MgAl2SiP4 (Cmc2_1, #36)
functional: HSE
theoretical least direct gap: 1.87 eV

BiCu3I6 (P-31m, #162)
functional: r2SCAN+rVV10
net moment: 0.00 μB per atom

Sr2CdAs2 (Cmc2_1, #36)
functional: r²SCAN
energy of formation: -1.15 eV per atom

SrEu2Cl6 (I4/mmm, #139)
functional: r²SCAN
energy of formation: -2.78 eV per atom

Na2CdSe2 (Cc, #9), metal: Na
functional: r2SCAN+rVV10
reduction limit against Na: 1.08 V
capacity for Na of the first step of reduction: 169 mAh/g
oxidation limit against Na: 1.78 V
capacity for Na of the first step of oxidation: 28 mAh/g

Y2S3 (Pnma, #62)
functional: HSE
theoretical least direct gap: 1.42 eV
density: 4.24 g/cm³
energy above competing phases: 26 meV/atom
experiment: Y2S3 (monoclinic, P21/m): band gap = 2.58 eV; Y2S3 (δ, P21/m): density = 3.87 g/cm³

Li4CuHgO4 (Pmm2, #25)
functional: r²SCAN
net moment: 0.00 μB per atom

Mo3O7 (I-4m2)
functional: GGA-PBEsol
volume: 12.1 Å³ per atom